First-principles data

rev-vdW-DF2 run on OH adsorbed on Pt(111) finished: d(O_ads–Pt_surf), shortest = 2.15 Å, intramolecular O–H bond length of the adsorbed species = 0.98 Å